Simulation summary

When In₂B₂N₃P (Amm2) is calculated with PBE, the computed band gap is 0.00 eV.
When NaAgBr2 (P3m1) is calculated with PBE, the computed band gap is 1.70 eV.
We ran r2SCAN on ZnMgO₂ (P3m1) ((0001) biaxial strain, ε_∥ = +2%, ε_⊥ = 0) and found that its computed band gap is 2.15 eV. When Mg0.5Zn0.5O (alloy) is measured, the band gap is 4.5 eV (film).
When SiCO₄ (P2₁) is calculated with PBE+D3, the computed band gap is 5.85 eV.
We ran PBE on ZnPbS₂ (R3m) (constrained to the PbCdS₂ lattice) and found that its computed band gap is 1.35 eV.
When Zr₃HfO₈ (Pm) is calculated with PBE, the computed band gap is 4.23 eV.
We ran PBE on PbMgCa₂Ge₂ (P-4m2) (+1.2% equibiaxial strain in (110)) and found that its computed band gap is 0.00 eV.
We ran HSE06@PBE on Zn₂SSe (P-4m2) and found that its computed band gap is 2.74 eV.
When Sn₂PbBaO₆ (P4/mmm) is calculated with HSE06@PBE, the computed band gap is 2.85 eV.
When Sn₂Si₅Ge₇ (Imm2) (ordering with Imm2 symmetry, 43% of pairs unlike) is calculated with r2SCAN+rVV10, the computed band gap is 0.38 eV.
We ran LAK on wurtzite mercury selenide and found that its computed band gap is 0.00 eV. Measurements on HgSe (F-43m) find a band gap of 0.0 eV (zero-gap material).
When β-Si3N4 (P63/m) (+1.6% biaxial strain in the (11-20) plane, other dimensions held) is calculated with HSE06@PBE, the computed band gap is 5.52 eV. In the lab, unstrained Si3N4 (amorphous) shows a band gap of 5.0 eV (stoichiometric).